Simulation summary

crystal	space group	theory	shear modulus [GPa]	Young's modulus [GPa]
TaNbMo intermetallic	Fmm2, #42	DFT-r2SCAN	63	172
stannite Ag2CdGeSe4	I-42m	DFT-r2SCAN	14	39
Ru3Rh	P63/mmc	DFT-r2SCAN	179	455
V3Co intermetallic	Fm-3m, #225	DFT-r2SCAN	83	216
RaV4O10 (radium vanadium oxide)	P-1, #2	r2SCAN+U	41	107
Ca8Cr7SbF40	P-1, #2	r2SCAN+U	31	78
NiV2O6	C2/m	r2SCAN+U	40	100
Mg2Mn3O8 (magnesium manganese oxide)	C2/m, #12	DFT-r2SCAN	60	159
CaMgTi2O6	R3	r2SCAN+U	80	204
Sc3GeSe2	C2/m, #12	DFT-r2SCAN	56	137
NaNb6Se8 (sodium niobium selenide)	P-3, #147	r2SCAN+rVV10	53	133
CoNiSi3 (cobalt nickel silicide)	P63mc, #186	DFT-r2SCAN	74	196
LaZnAl intermetallic	C2/m, #12	DFT-r2SCAN	40	97
Co5Ni4	I4/mmm	DFT-r2SCAN	100	261
SrSnS3 (strontium tin sulfide)	Pnma, #62	r2SCAN+rVV10	33	83
CsRb2Sb2Cl9	P-3m1	r2SCAN+rVV10	8	21
ZrZnGa2 intermetallic	P4/mmm, #123	DFT-r2SCAN	73	180
AgZn2GaS4 (silver zinc gallium sulfide)	I-42m, #121	r2SCAN+rVV10	27	74
Sc4Rh3Cu intermetallic	P4/mmm, #123	DFT-r2SCAN	58	153
Al4SiC4	P63cm, #185	DFT-r2SCAN	135	324
TlCu2S2	I4/mmm	DFT-r2SCAN	19	51
InWO4 (indium tungsten oxide)	P-3m1, #164	DFT-r2SCAN	17	45
Sc6NpO12 (scandium neptunium oxide)	R-3, #148	DFT-r2SCAN	71	187
CuZn8Ta15N32 (copper zinc tantalum nitride)	C2, #5	DFT-r2SCAN	89	231
AgInS2 (silver indium sulfide)	P-4m2, #115	r2SCAN+rVV10	14	39
TiP-type ZrAs	P63/mmc, #194	DFT-r2SCAN	71	179
Sc2ZnN (scandium zinc nitride)	Cmcm, #63	DFT-PBEsol	66	167
La3Mn4Sn4	Immm	DFT-r2SCAN	45	109
HoZrAl4	F-43m	DFT-r2SCAN	88	206
Pt3ZnB (platinum zinc boride)	R-3m, #166	DFT-r2SCAN	67	178
BiRuO5 (bismuth ruthenium oxide)	P1, #1	r2SCAN+rVV10	14	35
Ba2Cu2S3 (barium copper sulfide)	C2/m, #12	DFT-r2SCAN	19	49